Calculated properties

Crystal  Space group  System  Theory  Result
4H-I2Pb  -  -  full matrix elements in PBEsol, on HSE06's bands  electron mobility μe (full matrix elements) 35 cm²/Vs
orthorhombic AuK2Sb  Cmcm  carriers: electrons  full matrix elements in PBEsol, on HSE06's bands  electron mobility μe (full matrix elements) 95 cm²/Vs
SrZn2P2  P-3m1  carriers: both  full matrix elements in PBEsol, on HSE06's bands  electron mobility μe (full matrix elements) 130 cm²/Vs; hole mobility calculated with full matrix elements 170 cm²/Vs
chalcopyrite BCuS2  -  carriers: electrons  full matrix elements in PBEsol, on HSE06's bands  electron mobility μe (full matrix elements) 810 cm²/Vs
Rb2MgSnO4  P2/m  carriers: electrons  full matrix elements in PBEsol, on HSE06's bands  electron mobility μe (full matrix elements) 110 cm²/Vs
tetragonal Cs2HgO2  I4/mmm  carriers: electrons  full matrix elements in PBEsol, on HSE06's bands  electron mobility μe (full matrix elements) 7 cm²/Vs